Simulation summary

1. FeCoNiGa (F$\bar{4}$3m): DFT-r2SCAN bulk modulus B$_{0}$ 185 GPa